{"compound": "CuO2Ti", "space_group": "Pmma", "method": "r2SCAN+U", "formation energy per atom [eV per atom]": -2.43}
{"compound": "WMoO5", "space_group": "Pc", "method": "r2SCAN+rVV10", "formation energy per atom [eV per atom]": -2.23}
{"compound": "Gd2La6O11", "space_group": "P-3m1", "method": "r2SCAN meta-GGA", "formation energy per atom [eV per atom]": -3.54}
{"compound": "In2SnTi", "space_group": "Pmn2_1", "method": "r2SCAN meta-GGA", "formation energy per atom [eV per atom]": -0.19}
{"compound": "Mn4Ni3Cu8Au", "space_group": "P4/mmm", "method": "r2SCAN meta-GGA", "formation energy per atom [eV per atom]": -0.08}
{"compound": "selenium(IV) oxide", "space_group": "Ama2", "method": "r2SCAN+rVV10", "formation energy per atom [eV per atom]": -0.75, "experiment": "SeO2 (P42/mbc): formation enthalpy -230 kJ/mol (298 K)"}
{"compound": "Ag2MgO2", "space_group": "P2_1/c", "method": "r2SCAN meta-GGA", "formation energy per atom [eV per atom]": -1.24}
{"compound": "Ag2HgZnCl4", "space_group": "I-42m", "method": "r2SCAN meta-GGA", "formation energy per atom [eV per atom]": -0.74}
{"compound": "ordered AlAs0.8P0.2", "space_group": "P2_1", "method": "r2SCAN+rVV10", "formation energy per atom [eV per atom]": -0.62}
{"compound": "Ge2NiO5", "space_group": "P-1", "method": "r2SCAN+U", "formation energy per atom [eV per atom]": -1.71}
{"compound": "FeAs3", "space_group": "Im-3", "method": "r2SCAN meta-GGA", "formation energy per atom [eV per atom]": -0.08}
{"compound": "beta-trimagnesium diarsenide", "method": "r2SCAN meta-GGA", "formation energy per atom [eV per atom]": -0.76, "experiment": "Mg3As2 (phase not stated): formation enthalpy -371.5 kJ/mol, or -0.7701 eV/atom (298 K)"}
{"compound": "S4Sb3", "space_group": "C2/m", "method": "r2SCAN+rVV10", "formation energy per atom [eV per atom]": -0.22}
{"compound": "Ag2O5PtZr", "space_group": "Pnma", "method": "r2SCAN meta-GGA", "formation energy per atom [eV per atom]": -1.44}
{"compound": "Pt2ScTi", "space_group": "Pmmn", "method": "r2SCAN meta-GGA", "formation energy per atom [eV per atom]": -1.16}
{"compound": "Mn2S4V", "space_group": "P-1", "method": "r2SCAN+rVV10", "formation energy per atom [eV per atom]": -1.08}